DFT results

hydroxylated m-ZrO$_{2}$(-111) slab carrying 4.5 bridging OH per nm², reaction [C4H12NSi]* + Ru(EtCp)2 → EtCp* + [C4H12NSi]Ru(EtCp)* (Ru(EtCp)2 = bis(ethylcyclopentadienyl)ruthenium) at a full inhibitor layer of bis(dimethylamino)dimethylsilane (bound by SiMe2(NMe2)2 + H* → SiC4H12N* + C2H7N; 2.3 per nm²), supercell area 1.33 nm², p$_{gas}$ = 10 Pa | transition-state theory on ωB97M-V//r2SCAN+rVV10 (remark: not checked against measurements; from a constrained structure, not a true saddle; the reference layer relaxed to a lower form; with estimated vibrations) | Arrhenius E$_{a}$ of the reaction from the adsorbed state at 250 °C 5.73 eV | log10 of the rate constant from the adsorbed state in s⁻¹ at 250 °C -42.7 | log10 of the reactive sticking coefficient at 250 °C -55.7